Simulation summary

When Ga2Al3As5 (Cm) is calculated with r2SCAN, the formation energy from the elements is -0.56 eV atom⁻¹.

We ran rev-vdW-DF2 on Ga3TiSn2N2 (P3m1) (remark: doubtful: it includes the strain energy of another functional's geometry) and found that its formation energy from the elements is -0.25 eV atom⁻¹.

When VRuCoPd (Pmmm) is calculated with RPA@r²SCAN, the formation energy from the elements is -0.10 eV atom⁻¹.

We ran rev-vdW-DF2 on ZrSeTe (No. 186) and found that its formation energy from the elements is -1.12 eV atom⁻¹.

We ran HSE06 on Mg2La2Sb2C (No. 139) and found that its formation energy from the elements is -0.81 eV atom⁻¹.

When the Ni-Au-Sn compound Ni4AuSn (No. 12) is calculated with r2SCAN (remark: doubtful: it includes the strain energy of another functional's geometry), the formation energy from the elements is 0.00 eV atom⁻¹.

When the Co-Cu-Ag compound Co5Cu2Ag7 (No. 123) is calculated with PBEsol, the formation energy from the elements is 0.37 eV atom⁻¹.

We ran PBEsol on Ru6SiSb (No. 123) and found that its formation energy from the elements is 0.15 eV atom⁻¹.

When the Ni-Au-Sn compound NiAuSn6 (No. 148) is calculated with AM05 (remark: doubtful: it includes the strain energy of another functional's geometry), the formation energy from the elements is -0.08 eV atom⁻¹.

When LaMnTiSn2 (I-4m2) is calculated with LDA (remark: doubtful: it includes the strain energy of another functional's geometry), the formation energy from the elements is -0.29 eV atom⁻¹.

We ran SevenNet-l3i5 (machine-learned potential) on Cs2AgIrCl6 (Fm-3m) and found that its formation energy from the elements is -1.12 eV atom⁻¹.

When the Mn-Fe-Ga compound Mn4FeGa (No. 12) is calculated with optPBE-vdW (remark: doubtful: it includes the strain energy of another functional's geometry), the formation energy from the elements is -0.03 eV atom⁻¹.

When Mg2NaAlTe4 (I-42m) is calculated with vdW-DF3-opt2, the formation energy from the elements is -0.76 eV atom⁻¹.

We ran PET-OMat-S (machine-learned potential) on Li3CuI4 (lithium copper iodide) (No. 38) and found that its formation energy from the elements is -1.06 eV atom⁻¹.

When PtIn2GeO6 (No. 146) is calculated with LDA, the formation energy from the elements is -1.39 eV atom⁻¹.

When the Sr-Pd-Cd-Bi compound Sr2Pd3CdBi4 (No. 115) is calculated with HSE06, the formation energy from the elements is -0.66 eV atom⁻¹.

When MgZnHg2SeTe3 (No. 38) is calculated with vdW-DF2 (remark: doubtful: it includes the strain energy of another functional's geometry), the formation energy from the elements is -0.35 eV atom⁻¹.

We ran rVV10 on C6H8FNSe2 (No. 76) and found that its formation energy from the elements is -0.09 eV atom⁻¹.

We ran PET-OMat-S (machine-learned potential) on the Co-Cu-Ni-Al compound Co2Cu3NiAl6 (No. 6) and found that its formation energy from the elements is -0.42 eV atom⁻¹.

When KBa2BiO5 (Immm) is calculated with HSE06, the formation energy from the elements is -1.85 eV atom⁻¹.

When the Pt-Au compound Pt2Au (No. 227) is calculated with r²SCAN+SOC, the formation energy from the elements is 0.22 eV atom⁻¹.

We ran PBEsol on the Nb-Mo-Ru-Ir compound NbMoRuIr5 (No. 25) and found that its formation energy from the elements is -0.42 eV atom⁻¹.

We ran PBEsol on the Fe-Ni compound Fe3Ni (No. 10) and found that its formation energy from the elements is 0.04 eV atom⁻¹.

We ran HSE06 on Li2TlNbO4 (lithium thallium niobium oxide) (No. 121) and found that its formation energy from the elements is -2.13 eV atom⁻¹.

When FeSnSi2 (iron tin silicide) (No. 63) is calculated with r2SCAN, the formation energy from the elements is 0.21 eV atom⁻¹.

We ran LDA on the Ru-Co-Cu-Ni compound Ru6Co6CuNi3 (No. 42) (remark: doubtful: it includes the strain energy of another functional's geometry) and found that its formation energy from the elements is 0.18 eV atom⁻¹.

We ran TM on the Nb-Al compound NbAl5 (No. 155) and found that its formation energy from the elements is -0.24 eV atom⁻¹.

We ran r2SCAN on Mn2O3 (R-3) (remark: doubtful: it includes the strain energy of another functional's geometry) and found that its formation energy from the elements is -1.81 eV atom⁻¹. As measured, Mn2O3 (phase not stated) has a formation enthalpy of -957.3 kJ/mol (298 K).

When the Pt-Ir-Ni compound PtIrNi (No. 156) is calculated with HSE06 (remark: doubtful), the formation energy from the elements is -0.06 eV atom⁻¹.

We ran WC on O3-type NaCoO2 (remark: doubtful: it includes the strain energy of another functional's geometry) and found that its formation energy from the elements is -1.36 eV atom⁻¹.

When the Ru-Co-Pd-Ni compound Ru4Co2PdNi (No. 38) is calculated with r²SCAN+rVV10 (remark: doubtful: it includes the strain energy of another functional's geometry), the formation energy from the elements is 0.20 eV atom⁻¹.

We ran PBEsol on Rh3Tl4 (R-3m) and found that its formation energy from the elements is 0.08 eV atom⁻¹.